Calculated properties

Formula & System & Method & Remark & Result \\
\hline
amorphous InGaZnO4 quenched at 3 K/ps & O atom (neighbours Ga at 1.95 Å (which has 4 O), Zn at 1.98 Å (4 O), Ga at 2.06 Å (5 O), Zn at 2.11 Å (4 O); H at 2.26 Å; 2.26 Å from the defect) at interstitial H (charge 0; as H on metal; nearest metals Zn at 1.8 Å, Ga at 2.1 Å, Ga at 2.4 Å, Ga at 2.6 Å and Ga at 3.3 Å) & HSE06 on r²SCAN geometries & a learned potential made the glass; the structure isn't a minimum in HSE06; this form is never the stable one in HSE06 & net s spin on the atom (in its PAW sphere) 0.007 electrons; net p spin on the atom (in its PAW sphere) 0.129 electrons \\
non-crystalline In–Ga–Zn oxide with [In]:[Ga]:[Zn] = 5:1:6 & In atom (neighbours O at 2.13, 2.14, 2.14, 2.15 and 2.38 Å; nearest metal In at 3.06 Å; 2.05 Å from the defect) at an O vacancy (charge +1; the missing O was bonded to 2 In and 2 Zn; nearest metals In at 1.7 Å, In at 2.1 Å, Zn at 2.4 Å, Zn at 2.7 Å and Zn at 2.9 Å) & DFT (r2SCAN) & a learned potential made the glass; it may ionize in a larger cell; this form is never the stable one in HSE06 & net s spin on the atom (in its PAW sphere) 0.024 electrons; net p spin on the atom (in its PAW sphere) 0.020 electrons; net d spin on the atom (in its PAW sphere) 0.010 electrons \\
non-crystalline In-Zn oxide of metal composition In:Zn = 5:1 & H atom (neighbours Zn at 1.82 Å (which has 4 O), In at 2.11 Å (5 O), In at 2.16 Å (5 O), In at 2.38 Å (4 O); nearest O at 2.50 and 2.54 Å) at an O vacancy holding one H (charge 0; as H on metal; the missing O was bonded to 3 In and 1 Zn; nearest metals Zn at 2.1 Å, In at 2.1 Å, In at 2.2 Å, In at 2.4 Å and In at 3.4 Å) & HSE06 on r²SCAN geometries & a learned potential made the glass; it may ionize in a larger cell; this form is never the stable one in HSE06 & net s spin on the atom (in its PAW sphere) 0.006 electrons \\
Ga2O3 (amorphous) & Ga atom (neighbours O at 1.84, 1.89, 1.95, 1.97 and 2.20 Å; nearest metal Ga at 2.74 Å; 4.44 Å from the defect) at an O vacancy (charge +1; the missing O was bonded to 3 Ga; nearest metals Ga at 1.7 Å, Ga at 1.9 Å, Ga at 2.1 Å, Ga at 3.0 Å and Ga at 3.5 Å) & DFT (r2SCAN) & a learned potential made the glass; this form is never the stable one in HSE06 & net s spin on the atom (in its PAW sphere) 0.004 electrons; net p spin on the atom (in its PAW sphere) 0.004 electrons; net d spin on the atom (in its PAW sphere) 0.001 electrons \\
non-crystalline In–Ga–Zn oxide with [In]:[Ga]:[Zn] = 1:2:1 & Zn atom (neighbours O at 1.94, 2.01, 2.05 and 2.19 Å; H at 1.78 Å; nearest metal Ga at 2.90 Å; 1.78 Å from the defect) at interstitial H (charge 0; as H on metal; nearest metals Zn at 1.8 Å, Ga at 2.2 Å, In at 3.2 Å, In at 3.3 Å and Ga at 3.3 Å) & DFT (r2SCAN) & a learned potential made the glass; the structure isn't a minimum in HSE06; this form is never the stable one in HSE06 & net s spin on the atom (in its PAW sphere) -0.011 electrons; net p spin on the atom (in its PAW sphere) 0.005 electrons; net d spin on the atom (in its PAW sphere) 0.055 electrons \\
amorphous Ga-Zn oxide (Ga:Zn = 2:1) & Ga atom (neighbours O at 1.89, 1.89, 1.99, 2.04 and 2.06 Å; nearest metal Ga at 2.82 Å; 2.1 Å from the defect) at an O vacancy holding one H (charge 0; as H on metal; the missing O was bonded to 2 Ga and 2 Zn; nearest metals Ga at 1.9 Å, Zn at 2.1 Å, Ga at 2.1 Å, Zn at 3.2 Å and Ga at 3.2 Å) & DFT (r2SCAN) & a learned potential made the glass; this form is never the stable one in HSE06 & net s spin on the atom (in its PAW sphere) 0.004 electrons; net p spin on the atom (in its PAW sphere) 0.004 electrons; net d spin on the atom (in its PAW sphere) 0.002 electrons \\
non-crystalline In–Ga–Zn oxide with [In]:[Ga]:[Zn] = 1:3:2 & In atom (neighbours O at 2.08, 2.09, 2.16, 2.18 and 2.45 Å; nearest metal Ga at 3.08 Å; 5.64 Å from the defect) at an O vacancy (charge +1; the missing O was bonded to 1 In, 1 Ga and 1 Zn; nearest metals In at 2.3 Å, Zn at 2.3 Å, Ga at 2.6 Å, Zn at 3.2 Å and Ga at 3.6 Å) & DFT (r2SCAN) & a learned potential made the glass; it may ionize in a larger cell; this form is never the stable one in HSE06 & net s spin on the atom (in its PAW sphere) 0.005 electrons; net p spin on the atom (in its PAW sphere) 0.000 electrons; net d spin on the atom (in its PAW sphere) 0.000 electrons \\
non-crystalline In–Ga–Zn oxide with [In]:[Ga]:[Zn] = 2:1:2 & O atom (neighbours Ga at 1.85 Å (which has 3 O), In at 2.09 Å (4 O), In at 2.10 Å (6 O); 2.98 Å from the defect) at an O vacancy (charge +1; the missing O was bonded to 1 In, 1 Ga and 1 Zn; nearest metals Ga at 1.9 Å, Zn at 2.1 Å, Zn at 2.6 Å, In at 3.0 Å and Ga at 3.7 Å) & DFT (r2SCAN) & a learned potential made the glass; this form is never the stable one in HSE06 & net s spin on the atom (in its PAW sphere) 0.007 electrons; net p spin on the atom (in its PAW sphere) 0.056 electrons \\
non-crystalline In-Zn oxide of metal composition In:Zn = 1:5 & In atom (neighbours O at 2.09, 2.10, 2.11, 2.17 and 2.21 Å; nearest metal Zn at 2.93 Å; 4.61 Å from the defect) at interstitial H (charge 0; as H on metal; nearest metals Zn at 1.7 Å, Zn at 1.8 Å, Zn at 2.9 Å, Zn at 3.2 Å and Zn at 3.2 Å) & LAK on r²SCAN geometries & a learned potential made the glass; this form is never the stable one in HSE06 & net s spin on the atom (in its PAW sphere) -0.001 electrons; net p spin on the atom (in its PAW sphere) 0.000 electrons; net d spin on the atom (in its PAW sphere) 0.002 electrons \\
non-crystalline In–Ga–Zn oxide with [In]:[Ga]:[Zn] = 1:1:2 & Zn atom (neighbours O at 1.99, 2.08, 2.13 and 2.23 Å; H at 1.74 Å; nearest metal In at 3.02 Å; 1.74 Å from the defect) at an O vacancy holding one H (charge 0; as H on metal; the missing O was bonded to 1 In and 3 Zn; nearest metals Zn at 1.7 Å, In at 1.9 Å, Zn at 2.1 Å, Zn at 2.6 Å and Zn at 3.5 Å) & LAK on r²SCAN geometries & a learned potential made the glass; it may ionize in a larger cell; this form is never the stable one in HSE06 & net s spin on the atom (in its PAW sphere) 0.016 electrons; net p spin on the atom (in its PAW sphere) 0.013 electrons; net d spin on the atom (in its PAW sphere) 0.005 electrons \\
amorphous Ga-Zn oxide (Ga:Zn = 1:5) & Zn atom (neighbours O at 1.94, 1.95, 2.09 and 2.26 Å; nearest metal Zn at 2.78 Å; 2.32 Å from the defect) at an O vacancy (charge +1; the missing O was bonded to 4 Zn; nearest metals Zn at 1.8 Å, Zn at 2.3 Å, Zn at 2.5 Å, Zn at 2.7 Å and Zn at 3.1 Å) & HSE06 on r²SCAN geometries & a learned potential made the glass; it may ionize in a larger cell; this form is never the stable one in HSE06 & net s spin on the atom (in its PAW sphere) 0.004 electrons; net p spin on the atom (in its PAW sphere) 0.005 electrons; net d spin on the atom (in its PAW sphere) 0.004 electrons \\
non-crystalline Ga-Zn oxide of metal composition Ga:Zn = 1:2 & Zn atom (neighbours O at 1.89, 1.91 and 2.01 Å; nearest metal Zn at 2.76 Å; 2.25 Å from the defect) at an O vacancy (charge +1; the missing O was bonded to 1 Ga and 3 Zn; nearest metals Ga at 1.6 Å, Zn at 2.3 Å, Zn at 2.4 Å, Zn at 2.5 Å and Ga at 3.5 Å) & DFT (r2SCAN) & a learned potential made the glass; this form is never the stable one in HSE06 & net s spin on the atom (in its PAW sphere) 0.021 electrons; net p spin on the atom (in its PAW sphere) 0.035 electrons; net d spin on the atom (in its PAW sphere) 0.016 electrons \\
non-crystalline In-Zn oxide of metal composition In:Zn = 1:3 & Zn atom (neighbours O at 1.95, 1.98 and 2.01 Å; H at 1.78 and 1.86 Å; nearest metal Zn at 2.94 Å; 1.78 Å from the defect) at an O vacancy holding two H (charge +1; as two H on metals; the missing O was bonded to 1 In and 3 Zn; nearest metals Zn at 1.9 Å, Zn at 2.1 Å, Zn at 2.2 Å, In at 2.4 Å and Zn at 3.0 Å) & LAK on r²SCAN geometries & a learned potential made the glass; the structure isn't a minimum in HSE06; this form is never the stable one in HSE06 & net s spin on the atom (in its PAW sphere) -0.007 electrons; net p spin on the atom (in its PAW sphere) -0.008 electrons; net d spin on the atom (in its PAW sphere) 0.065 electrons \\
amorphous In-Ga-Zn oxide (In:Ga:Zn = 1:4:1) & Ga atom (neighbours O at 1.79, 1.81 and 1.83 Å; nearest metal Ga at 2.92 Å; 1.91 Å from the defect) at an O vacancy (charge +1; the missing O was bonded to 2 Ga and 1 Zn; nearest metals Ga at 1.8 Å, Ga at 1.9 Å, Zn at 2.2 Å, Zn at 3.6 Å and Zn at 3.7 Å) & LAK on r²SCAN geometries & a learned potential made the glass; this form is never the stable one in HSE06 & net s spin on the atom (in its PAW sphere) 0.027 electrons; net p spin on the atom (in its PAW sphere) 0.049 electrons; net d spin on the atom (in its PAW sphere) 0.011 electrons \\
non-crystalline In–Ga–Zn oxide with [In]:[Ga]:[Zn] = 2:1:1 & O atom (neighbours In at 2.09 Å (which has 5 O), Ga at 2.11 Å (5 O), In at 2.28 Å (5 O), In at 2.31 Å (6 O); 2.58 Å from the defect) at an O vacancy (charge +1; the missing O was bonded to 3 In and 1 Ga; nearest metals In at 1.9 Å, In at 2.0 Å, Ga at 2.4 Å, In at 2.8 Å and Zn at 3.3 Å) & HSE06 on r²SCAN geometries & a learned potential made the glass; it may ionize in a larger cell; this form is never the stable one in HSE06 & net s spin on the atom (in its PAW sphere) 0.008 electrons; net p spin on the atom (in its PAW sphere) 0.043 electrons \\
non-crystalline Ga-Zn oxide of metal composition Ga:Zn = 1:1 & H atom (neighbours Ga at 1.56 Å (which has 2 O), Ga at 1.96 Å (4 O); nearest O at 2.30 and 2.50 Å) at an O vacancy holding one H (charge 0; as H on metal; the missing O was bonded to 1 Ga and 2 Zn; nearest metals Ga at 1.6 Å, Zn at 1.7 Å, Zn at 2.3 Å, Ga at 3.2 Å and Ga at 3.4 Å) & DFT (r2SCAN) & a learned potential made the glass; this form is never the stable one in HSE06 & net s spin on the atom (in its PAW sphere) 0.041 electrons \\
amorphous In-Ga oxide (In:Ga = 1:5) & O atom (neighbours Ga at 1.88 Å (which has 4 O), Ga at 1.95 Å (6 O), In at 2.08 Å (5 O); H at 2.21 Å; 2.21 Å from the defect) at an O vacancy holding two H (charge +1; as two H on metals; the missing O was bonded to 1 In and 3 Ga; nearest metals Ga at 2.1 Å, Ga at 2.3 Å, In at 2.3 Å, Ga at 2.9 Å and In at 3.6 Å) & HSE06 on r²SCAN geometries & a learned potential made the glass; the structure isn't a minimum in HSE06; this form is never the stable one in HSE06 & net s spin on the atom (in its PAW sphere) 0.004 electrons; net p spin on the atom (in its PAW sphere) 0.077 electrons \\
non-crystalline In–Ga–Zn oxide with [In]:[Ga]:[Zn] = 1:1:4 & O atom (neighbours Zn at 1.90 Å (which has 4 O), Zn at 1.95 Å (4 O), Zn at 1.97 Å (4 O), Zn at 2.10 Å (4 O); 3.32 Å from the defect) at an O vacancy holding one H (charge 0; as H on metal; the missing O was bonded to 4 Zn; nearest metals Zn at 1.5 Å, Zn at 2.3 Å, Zn at 2.9 Å, Zn at 3.1 Å and Zn at 3.2 Å) & LAK on r²SCAN geometries & a learned potential made the glass; it may ionize in a larger cell; this form is never the stable one in HSE06 & net s spin on the atom (in its PAW sphere) 0.005 electrons; net p spin on the atom (in its PAW sphere) 0.035 electrons \\
non-crystalline In–Ga–Zn oxide with [In]:[Ga]:[Zn] = 1:3:6 & H atom (neighbours Zn at 1.76 Å (which has 3 O), Zn at 1.80 Å (4 O); nearest O at 2.22 and 2.30 Å) with the most spin in its sphere at interstitial H (charge 0; as H on metal; nearest metals Zn at 1.8 Å, Zn at 1.8 Å, Ga at 2.4 Å, Ga at 2.7 Å and Zn at 3.0 Å) & LAK on r²SCAN geometries & a learned potential made the glass; the structure isn't a minimum in HSE06; this form is never the stable one in HSE06 & net s spin on the atom (in its PAW sphere) 0.212 electrons \\
amorphous In-Zn oxide (In:Zn = 2:1) & In atom (neighbours O at 2.06, 2.10, 2.11, 2.12 and 2.17 Å; nearest metal Zn at 3.05 Å; 4.15 Å from the defect) at an O vacancy holding two H (charge +1; as two H on metals; the missing O was bonded to 3 In and 1 Zn; nearest metals In at 2.2 Å, In at 2.2 Å, In at 2.5 Å, Zn at 2.6 Å and In at 3.3 Å) & LAK on r²SCAN geometries & a learned potential made the glass; the structure isn't a minimum in HSE06; this form is never the stable one in HSE06 & net s spin on the atom (in its PAW sphere) -0.002 electrons; net p spin on the atom (in its PAW sphere) -0.002 electrons; net d spin on the atom (in its PAW sphere) 0.002 electrons \\
non-crystalline In–Ga–Zn oxide with [In]:[Ga]:[Zn] = 3:2:1 & O atom (neighbours Ga at 1.84 Å (which has 4 O), In at 2.15 Å (6 O), In at 2.22 Å (4 O); 5.13 Å from the defect) at an O vacancy (charge +1; the missing O was bonded to 1 In, 1 Ga and 1 Zn; nearest metals Zn at 2.1 Å, In at 2.4 Å, Ga at 2.4 Å, Ga at 2.6 Å and Zn at 3.2 Å) & LAK on r²SCAN geometries & a learned potential made the glass; this form is never the stable one in HSE06 & net s spin on the atom (in its PAW sphere) 0.005 electrons; net p spin on the atom (in its PAW sphere) 0.073 electrons \\
amorphous In-Ga-Zn oxide (In:Ga:Zn = 3:1:2) & Ga atom (neighbours O at 1.80, 1.81 and 1.84 Å; nearest metal Zn at 3.02 Å; 2.02 Å from the defect) at an O vacancy (charge +1; the missing O was bonded to 1 In, 1 Ga and 2 Zn; nearest metals Ga at 2.0 Å, Zn at 2.1 Å, Zn at 2.3 Å, In at 2.6 Å and Ga at 3.3 Å) & DFT (r2SCAN) & a learned potential made the glass; this form is never the stable one in HSE06 & net s spin on the atom (in its PAW sphere) 0.029 electrons; net p spin on the atom (in its PAW sphere) 0.045 electrons; net d spin on the atom (in its PAW sphere) 0.011 electrons \\
non-crystalline In-Ga oxide of metal composition In:Ga = 2:1 & Ga atom (neighbours O at 1.81, 1.86 and 1.87 Å; nearest metal Ga at 3.12 Å; 1.83 Å from the defect) with the most spin in its sphere at an O vacancy (charge +1; the missing O was bonded to 2 In and 1 Ga; nearest metals Ga at 1.8 Å, In at 2.2 Å, In at 2.6 Å, In at 3.2 Å and In at 3.4 Å) & LAK on r²SCAN geometries & a learned potential made the glass; it may ionize in a larger cell; this form is never the stable one in HSE06 & net s spin on the atom (in its PAW sphere) 0.073 electrons; net p spin on the atom (in its PAW sphere) 0.083 electrons; net d spin on the atom (in its PAW sphere) 0.012 electrons \\